Simulation summary

DFT-PBEsol predicts that indium phosphide (InP) has an a of 5.879 angstrom, a density ρ of 4.766 g/cm^3, an average nearest-neighbour interatomic distance of 2.546 angstrom, a minimum first-shell distance around P of 2.546 angstrom and a first-shell P bond distance (max.) of 2.546 angstrom. In experiments on it, a = 5.869 Å (cubic) and the density is 4.79 g/cm³ (cubic).
PET-OMat-S (machine-learned potential) gives monoclinic Nb1 O5 Ta1 (space group Pm) (-1% uniaxial strain parallel to [001]) an atomic volume of 14.2 Å³ per atom.
DFT-PBEsol gives orthorhombic lithium chromium titanate (LiCrTiO4) (space group Imma) (+0.8% biaxial strain parallel to (010)) an atomic volume of 10.1 Å³ per atom.
DFT-PBEsol predicts that rock-salt silver chloride (space group Fm-3m) has a static k value of 12.2. Experimentally, AgCl (Fm-3m) has a static permittivity of 12.3 (rock salt (B1), at 1 MHz).
PET-OMat-S (machine-learned potential) predicts that hexagonal Mn1 Ni1 P1 (space group P-62m) ((0001)-plane biaxial strain: +1.6%, cell clamped out of plane) has a strain energy of 5.568 meV/atom and a mean biaxial stress (tension positive) of 4.673 GPa.
MACE-MPA-0 (machine-learned potential) predicts that tetragonal Co4 Fe5 Pd1 (space group P4/mmm) has a frequency of the lowest Γ-point optical mode (negative values denote imaginary frequencies) of 76.10 cm^-1.
DFT-PBEsol gives a sheet of RuPd4AlI2 (+3% biaxial strain in its plane) a DOS within ~0.2 eV of E_F of 0.975 states/eV per atom, a strain energy of 13.06 meV/atom and an avg. in-plane σ_2D (tension > 0) of 2.996 N/m.
DFT (LDA) gives tungsten (W) a mean carrier speed at the Fermi energy of 8.312 10⁵ m/s.